| Compound | Case | Theory | Remark | ²⁷Al quadrupolar coupling constant [MHz] |
|---|---|---|---|---|
| wurtzite AlN | V(N)-Ca(Al) associate, charge -1, spin 1/2, about C1 symmetry, nucleus: Al with 3 N at 1.88 to 1.94 Å, 3.17 Å from the atom with the most spin | r2SCAN on HSE06 geometries | the sign means little, as η is near 1 | 3.96 |